According to r2SCAN, Ga$_{6}$Al$_{15}$Si$_{2}$P$_{19}$ (P1, triclinic) (far pair) has a shortest distance between the two Si atoms of 6.785 Å.

At the r2SCAN level, In$_{12}$Ga$_{3}$Si$_{2}$N$_{13}$ (C2, monoclinic) (far pair) shows a shortest distance between the two Si atoms of 5.192 Å.

According to r2SCAN, Cr16Si2Al9 (Fmm2) (far pair) has a shortest distance between the two Si atoms of 4.207 Å.

According to PBEsol, Ir8SiO15 (P1) (far pair) has a shortest distance between the two Si atoms of 3.020 Å.

At the r2SCAN level, Pd$_{11}$SiIn$_{4}$ (C2, monoclinic) (far pair) shows a shortest distance between the two Si atoms of 5.026 Å.

At the r2SCAN+rVV10 level, Ge3Bi12Si2Te19 (P31m) (far pair) (remark: doubtful: the cells may differ in a second way, such as a distortion that only some of them made, so their differences needn't come from the stated change) shows a shortest distance between the two Si atoms of 4.972 Å.

According to r2SCAN, Ta$_{9}$Pd$_{25}$Si$_{2}$ (tantalum palladium silicide) (Cm, monoclinic) (close pair) has a shortest distance between the two Si atoms of 3.233 Å.

At the r2SCAN level, Pd$_{7}$SiAl$_{8}$ (I4/mmm, tetragonal) (close pair) shows a shortest distance between the two Si atoms of 3.226 Å.